the reaction SiBrCl3* → SiCl3* + Br* on Si-terminated Mo5Si3(110) by optB88-vdW//rev-vdW-DF2 (remark: not checked against measurements) => energy change of the surface reaction, each species adsorbed on its own -1.73 eV
reaction MoF* + H* → Mo* + HF* on Si-terminated tetragonal MoSi2(112) by rev-vdW-DF2 (remark: this method puts whole depositions too far uphill) => energy change of the surface reaction, each species adsorbed on its own 2.06 eV
decomposition of chemisorbed or physisorbed TiF2 to surface-bound TiF and F on Si/Ti-terminated Ti5Si3(0001) by r²SCAN+rVV10//rev-vdW-DF2 (remark: this method puts whole depositions too far uphill; run without spin, with rev-vdW-DF2's change with spin added; the program warned about an electronic state) => energy change of the surface reaction, each species adsorbed on its own -0.31 eV
amorphous MoO3 with 4.1 OH per nm² (a model of molybdenum's native oxide), reaction [C6H5N]H* + Hf(NMe2)4 → [C6H5N]Hf(NMe2)3* + HNMe2 (Hf(NMe2)4 = tetrakis(dimethylamido)hafnium) at a full inhibitor layer of aniline (bound by aniline + OH* → C6H6N* + H2O; 2.7 per nm²), less one molecule per cell,, 1.46 nm² cell by HSE06-D3(BJ)//r²SCAN+rVV10 (remark: not checked against measurements; one patch of a glass that a learned potential made) => reaction energy with the products still adsorbed, referenced to the separated reactants -1.67 eV, ΔEr for non-interacting reactants going to non-interacting products -0.87 eV
CH3C(C)CC(CH)CH2* → CH2C(C)CC(CH)CH2* + H* on Ru(10-15) by RPBE//rev-vdW-DF2 (remark: not checked against measurements) => energy change of the surface reaction, each species adsorbed on its own -0.11 eV
decomposition of adsorbed Ti(CH3CH(CH3)O) to an adsorbed Ti atom and adsorbed CH3CH(CH3)O on the Al-terminated (110) surface of Al3Ti by r²SCAN+rVV10//rev-vdW-DF2 (remark: this method puts whole depositions too far uphill) => energy change of the surface reaction, each species adsorbed on its own 0.70 eV
elementary step C2H6* → 2CH3* on the Ir(111) surface by RPBE//rev-vdW-DF2 (remark: not checked against measurements) => energy change of the surface reaction, each species adsorbed on its own 0.32 eV
the reaction CH2CCCCH* → CHCCCCH* + H* on Mo(110) by optB88-vdW//rev-vdW-DF2 (remark: not checked against measurements) => energy change of the surface reaction, each species adsorbed on its own -0.39 eV